Simulation summary

PBEsol on r2SCAN+rVV10 geometries run on T-phase (P42/nmc) Hf0.5Zr0.5O2 (101) film with 5 layers of metal ions and vacuum on both sides, cations ordered in alternating Hf and Zr planes, 1 NH3 added to each face of the 45 Å² surface cell, Miller indices for a 3.6 × 3.6 × 5.2 Å cell (remark: not checked against measurements; the bare film is only metastable; it may have no barrier to the lower form; only metastable) finished: adsorption energy per NH3 relative to the bare film (negative if favorable) = -1.298 eV
a collision-limit estimate on CCSD(T)//PBE0-D3(BJ) run on the gas-phase reaction [InMe2F]2 → 2 InMe2F (remark: not checked against measurements) finished: log10 of the upper limit to the high-pressure-limit rate constant (s⁻¹) at 200 °C = -2.6, log10 of the upper limit to the high-pressure-limit rate constant (s⁻¹) at 300 °C = 1.1
r2SCAN run on O vacancy with added 2 H near the interface of SiO2 on the polar faces of 4H-SiC (model 3), depth 0.8 Å from interface 1 into amorphous SiO2, 4H-SiC Si face (0001) (remark: one site in one model; not checked against measurements) finished: energy change on passivation with the atomic chemical potential set by H2 molecules and the Fermi level at the center of the 4H-SiC bandgap (negative if energy is released) = -0.48 eV
r2SCAN with HSE06 band edges run on rhombohedral FOY, Ar_i (remark: a lower state may be missing; the carriers may be the host's own; a charge may not be stable; a further charge may be stable) finished: maximum stable charge state, q_max = 0.00 e, lowest stable charge state = -2 e
LAK on r2SCAN geometries run on a-In–Ga–Zn–O with cation ratio In:Ga:Zn = 2:3:1, O atom (bonded to 2 In and 1 Ga; 3.60 Å from the defect) at an O vacancy holding two H (charge 0; as two H on metals; the missing O was bonded to 2 In and 1 Ga; nearest metals Ga at 1.8 Å, In at 2.1 Å, In at 2.5 Å, Ga at 3.0 Å and Zn at 3.0 Å) (remark: such values missed their lab check; a learned potential made the glass) finished: electric quadrupole coupling constant C_Q of the O-17 nucleus = 4.79 MHz
r2SCAN+rVV10 run on uncovered Pt(111) surface, reaction Pt(MeCp)Me3 → C9H15Pt* + H* (dissociative adsorption), 1.07 nm² slab cell (remark: not checked against measurements; its electronic state is in doubt) finished: E_rxn (product vs. separated reactants) = -1.83 eV, energy of reaction from isolated reactants to product, at the best site identified = -1.91 eV
r2SCAN+rVV10 run on single adatom of Zn on a one-layer-thick MoSe2 sheet finished: nearest-neighbor Se distance at the lowest-energy site = 3.31 Å, perpendicular height over the clean surface's highest atom, in the most favorable site = 2.70 Å, Bader charge at the preferred adsorption site = 0.07 e, absolute Hirshfeld spin moment of the adatom at its most stable site = 0.00 μB
rev-vdW-DF2 run on reaction Cu(P(CH3)3)(acac)* → Cu(CH3C(O)CHC(CH2)O)(P(CH3)3)* + H* on Al-terminated θ-CuAl2(001) precovered with 5.5 CH3 per nm², 1.83 nm² cell, acac: acetylacetonate (remark: this method missed its lab check on clean surfaces' barriers; the surface itself rearranges; the layer rearranges into a higher form than its reference, and a lower one may exist; it may split as it lands) finished: activation energy from the adsorbed reactant = 1.51 eV
RPBE+D4 run on H diffusion along the coincidence interface of Cu(111) with two sheets of graphene, matched at 12:13 surface cells, rotated by 16.1°, graphene strained by -1.5% and -1.5% (remark: the same calculation in r2SCAN missed its lab check; an idealized interface) finished: Q along [-101] (formation + migration) = 0.18 eV, Q along [1-21] (formation + migration) = 0.18 eV, minimum activation energy over directions, referenced to bulk diffusion = -0.25 eV, activation energy in the easiest direction minus the bulk value, plus the segregation energy = -0.83 eV
HSE06-D3(BJ)//r2SCAN+rVV10 run on hydrogen-terminated germanium (111) with one Ge-H bond per top-layer atom, etch step (*Ge)Ge(OH)3 + H2O(g) + NH3(g) → *GeH + Ge(OH)4(g) + NH3(g) (H2O breaking the last Ge-Ge back bond, with NH3 as the proton's relay; once the site has reacted with 2 H2O), periodic slab with a lateral area of 1.25 nm² (remark: not checked against measurements) finished: combined adsorption energy E_ads of both molecules in the pre-reaction complex (negative if favourable) = -0.98 eV
RPBE on r2SCAN geometries run on W [Pm-3n, no. 223], diffusion of interstitial Ag (remark: the same calculation in r2SCAN missed its lab check) finished: maximum saddle-point energy along the path, referenced to the guest atom on a substitutional site = 7.44 eV
r2SCAN run on MgZn3Se4 [P-43m], Au on Mg's site, an ordered alloy finished: shortest Au–Se separation, defect charge 0 = 2.56 Å, magnitude of the Au displacement from its lattice site for defect charge 0 = 0.02 Å, shortest Au–Se separation, defect charge -1 = 2.58 Å, magnitude of the Au displacement from its lattice site for defect charge -1 = 0.03 Å
RPBE on r2SCAN geometries run on IrSi [Pnma, no. 62], vacancy-assisted W migration, replacing iridium, paired with an iridium vacancy, b the shortest and c the longest axis (remark: not checked against measurements; a lower path may be missing; activation energies built on it missed their lab check) finished: diffusion barrier along [010] = 2.99 eV, upper estimate of the hopping barrier for two-dimensional migration within the (100) plane = 2.99 eV, upper bound on the migration barrier for three-dimensional diffusion = 3.20 eV, energy of the highest solute–vacancy exchange transition state above the lowest-energy solute–vacancy pair = 2.99 eV
optB86b-vdW on r2SCAN geometries run on Al3Ni2 [P-3m1, no. 164], vacancy-assisted Ru migration, substitutional on the Al site, paired with V_Al finished: μ(Ru) at the transition state = 0 μB
r2SCAN run on a-In–Ga–Zn–O with cation ratio In:Ga:Zn = 3:2:1, O atom (bonded to 2 In and 1 Ga; 3.47 Å from the defect) at an O vacancy (charge 0; the missing O was bonded to 3 In; nearest metals In at 1.9 Å, In at 1.9 Å, In at 2.5 Å, In at 3.0 Å and Ga at 3.4 Å) (remark: not checked against measurements; a learned potential made the glass; with the core hole its sign may differ) finished: initial-state O 1s core-level shift (CLS) from the mean O binding energy in the defect-free film = -0.33 eV, change in the atom's initial-state O 1s binding energy on introducing the defect = -0.16 eV
harmonic transition-state theory on optB88-vdW//rev-vdW-DF2 run on CH2C(ads) → CHC(ads) + H(ads) on Ir(111) at a N precoverage of 3.9 nm⁻², simulation cell of 1.03 nm² in the surface plane (remark: the same calculation in rev-vdW-DF2 missed its lab check on clean surfaces' barriers) finished: log10(k1/s⁻¹), forward step, T = 200 °C = -3.3, log10(k1/s⁻¹), forward step, T = 300 °C = -0.3, log10(k1/s⁻¹), forward step, T = 400 °C = 1.7, log10(k_rev/s⁻¹) at 300 °C, per site at unit coverages = 6.2
HSE06 run on α-quartz O2Si [P3221, no. 154], Al_Si–Li_i complex, charge -1, spin 1/2, about C1 symmetry, nucleus: O with 2 Si at 1.66 to 1.73 Å and 1 Li at 1.83 Å, 1.73 Å from the atom with the most spin (remark: this charge is never the stable one) finished: ¹⁷O principal hyperfine coupling constant (smallest in magnitude) = -127 MHz, ¹⁷O principal hyperfine coupling constant (middle by magnitude) = -129 MHz, principal component of A(¹⁷O) with the largest absolute value = -218 MHz, core correction A1c to the ¹⁷O Fermi-contact hyperfine coupling = 21.5 MHz
harmonic transition-state theory on r2SCAN+rVV10//rev-vdW-DF2 run on SiBr2I* dissociation to SiBrI* and Br* on C54-phase TiSi2(131) with mixed Si/Ti termination (indexed with a < b < c) (remark: the same calculation in rev-vdW-DF2 missed its lab check on barriers; a bond is so stretched that an adsorbate may be little more than its pieces) finished: log10(k_rev/s⁻¹) at 300 °C, per site at unit coverages = -1.1
rev-vdW-DF2 run on the reaction Hf(MeCp)2N* → Hf(MeCp)2* + N* on Hf/N-terminated HfN(100) (remark: this method puts whole depositions too far uphill; an adsorbate's ring lies on the surface, and has nearly left its metal) finished: ΔrE for separately adsorbed species = 2.40 eV
r2SCAN molecular dynamics run on AlN(0001):OH(0.75 ML)+H2O(0.25 ML) on top Al atoms, recoil ejection of N from the surface, one trajectory with 16.32 eV imparted along the outward normal to N lying 2.87 Å below the uppermost atom and held to the surface by 4 N-Al bonds, 1.00 nm² surface cell at 0 K finished: out-of-plane kinetic energy of the nitrogen atom at 3.66 fs = 14.59 eV, out-of-plane kinetic energy of the nitrogen atom at 7.65 fs = 11.40 eV, out-of-plane kinetic energy of the nitrogen atom at 11.51 fs = 7.47 eV, out-of-plane kinetic energy of the nitrogen atom at 17.58 fs = 4.02 eV, out-of-plane kinetic energy of the nitrogen atom at 25.24 fs = 2.92 eV, out-of-plane kinetic energy of the nitrogen atom at 33.28 fs = 2.30 eV
LAK on r2SCAN geometries run on amorphous Ga-Zn mixed oxide with a molar Ga-to-Zn ratio of 2:1, O atom (bonded to 2 Ga and 2 Zn; to 2 Ga and 1 Zn without the defect; 3.75 Å from the defect) at an O vacancy with one H 2.0 Å away (charge -1; as H on metal; the missing O was bonded to 2 Ga and 2 Zn; the metals nearest to the vacant site are Ga at 1.5 Å, Zn at 1.6 Å, Ga at 2.0 Å, Zn at 2.7 Å and Zn at 2.8 Å) (remark: such values missed their lab check; a learned potential made the glass; metals trap two of the electrons; the sign means little, as η is near 1) finished: electric quadrupole coupling constant C_Q of the O-17 nucleus = -3.05 MHz
LDA on r2SCAN+rVV10 geometries run on MFM capacitor at V = 0 (film: Pca21 ZrO2 (001), both electrodes: Zr (0001)), 8 cation layers thick, hcp Zr strained to match the film, abrupt interfaces, single domain, polarization relative to cubic fluorite (remark: not checked against measurements; the electrode is strained by up to 6.2%; an electrode reconstructed) finished: out-of-plane electric field E_film (negative if opposed to the polarization P) = -0.7 MV/cm
LAK ΔSCF on r2SCAN geometries run on amorphous In-Zn mixed oxide with a molar In-to-Zn ratio of 5:1, pristine, quenched model 5 (remark: such values missed their lab check; a learned potential made the glass) finished: change in the mean O 1s − In 3d binding energy difference relative to crystalline In2O3 = -0.13 eV, change in the mean O 1s − Zn 2p binding energy difference relative to crystalline ZnO = -0.52 eV
DD-PBE0 on HSE06 geometries run on h-BN [P63/mmc], O on N's site next to a vacancy of B, at the measured lattice, charge -1, spin 1/2, about C2v symmetry, nucleus: N with 2 B at 1.39 to 1.40 Å, with the most spin, mean of 2 alike finished: isotropic part of the nitrogen-14 hyperfine tensor = 102 MHz, dipolar hyperfine coupling T of ¹⁴N (A∥ = A_iso + 2T) = 22.1 MHz, quadrupolar coupling constant CQ for nitrogen-14 = -0.80 MHz, spin-up minus spin-down electron count in the atom's Voronoi cell = 0.447 electrons
r2SCAN run on a-In–Ga–Zn–O with cation ratio In:Ga:Zn = 5:1:3, Ga atom (bonded to 5 O; to 4 O without the defect; 3.36 Å from the defect) at an O vacancy with one H 2.5 Å away (charge -1; as H on metal; the missing O was bonded to 2 In, 1 Ga and 1 Zn; the metals nearest to the vacant site are In at 1.8 Å, In at 1.9 Å, In at 2.7 Å, In at 3.3 Å and Ga at 3.6 Å) (remark: not checked against measurements; a learned potential made the glass; it may ionize in a larger cell; metals trap two of the electrons, and in HSE06 such forms are almost never as stable as charge +1; without the cell's charged background, about 0.2 eV higher per unit of positive charge; with the core hole its sign may differ) finished: initial-state Ga 1s core-level shift (CLS) from the mean Ga binding energy in the defect-free film = -0.31 eV, change in the atom's initial-state Ga 1s binding energy on introducing the defect = -0.40 eV
HSE06 ΔSCF on r2SCAN+rVV10 geometries run on hydrogen-passivated Si0.5Ge0.5(100)-2×1 surface (one H on each dimer atom), F atom (in C4F6; bonded to C; F-C 1.34 Å; one of 3 alike) of reacted hexafluorobutadiene (inserted into a surface Ge-Si bond), surface coverage 0.82 nm⁻² (remark: not checked against measurements; one random arrangement of the alloy; other products may be lower) finished: core-level F 1s binding-energy shift (relative to F bonded to C in gaseous C4F6, a weighted mean over 6 such atoms) = -2.15 eV
DD-r2SCAN run on α-Al2O3 [R-3c], Hf on Al's site next to Zn on Al's site, in its lowest form at each charge (remark: its two charges lie on unlike sites or axes; not checked against measurements) finished: acceptor ionization energy (-/0) = 8.44 eV, pressure coefficient of the (0/-1) charge transition level with respect to the valence band edge = 12 meV/GPa, pressure dependence of the (0/-1) level depth below EC, d(EC − ET)/dP = 39 meV/GPa
r2SCAN+rVV10 run on magnesium cluster (n = 3) on a bare InP(110) substrate, lowest-energy structure found, unreacted with the surface (remark: this method missed its lab check; may include a change of the surface itself; the flat form isn't level) finished: energy per atom above the bulk-metal reference = 0.01 eV, energy released per atom on forming the adsorbed cluster from free gas-phase atoms (positive if exothermic) = 1.81 eV
RPBE//rev-vdW-DF2 run on reaction SiN(CH3)2* + H* → HN(CH3)2* + Si* on Si/Ti-terminated Ti5Si3(0001) (remark: the program warned about an electronic state; the saddle is only one stage's, and another may be higher; a much lower path may exist; DFT didn't follow the whole path) finished: transition-state energy relative to the separately adsorbed reactants = 2.33 eV
r2SCAN run on TaN [P-6m2], I trapped at a vacancy of Ta, I next to 6 N and 8 Ta finished: lowest of the three local vibrational mode energies of I (host atoms fixed) = 19 meV, second-lowest of the three local vibrational mode energies of I (host atoms fixed) = 20 meV, highest vibrational mode energy ħω of I (host atoms fixed) = 20 meV
r2SCAN+rVV10 run on hydroxylated (001) face of anatase-phase TiO2 bearing 4.7 terminal OH groups per square nanometer, Ti atom (in C9H24N3Ti; bonded to 3 N, and to O of the surface) of the adsorbed product of the step O-H* + Ti(NEtMe)4 → O-Ti(NEtMe)3* + HNEtMe, surface coverage 0.78 nm⁻² (remark: the real surface's full reconstruction is left out; the product may have lower forms) finished: bond length d(Ti-N) = 1.88 Å, bond length between adsorbate Ti and surface O = 1.97 Å, height relative to the topmost heavy atom of the surface before adsorption = 2.0 Å
PBEsol on HSE06 geometries run on monoclinic ZrO2 [P21/c], Nb on Zr's site next to interstitial H, charge -1, spin 1/2, about C1 symmetry, nucleus: Zr with 7 O at 2.07 to 2.27 Å, 3.53 Å from the atom with the most spin (remark: hardly checked against measurements for such a metal; the isotropic part lacks core polarization) finished: ⁹¹Zr anisotropic hyperfine coupling constant b (A∥ = a + 2b) = 0.12 MHz